Q: What does r2SCAN give for BrCl3CrCu in P1 (remark: not the ground state)?
A: The formation energy per atom is -0.97 eV atom⁻¹.

Task: estimate the PBEsol result for Ba3FeSn2O9 in P-3m1 (at 10 GPa).
Answer: electronic density of states near the Fermi level (within about 0.4 eV) 0.191 states/eV per atom, spin polarisation near the Fermi level -6.52 % and largest local magnetic moment (spin contribution) 2.983 μ_B

Task: estimate the LDA result for Ag6Pt in R-3m (at 10 GPa).
Answer: calculated energy band gap 0.00 eV

Task: estimate the PET-OMAD-S (machine-learned potential) result for GaSnBi in I4mm.
Answer: formation energy per atom 0.05 eV atom⁻¹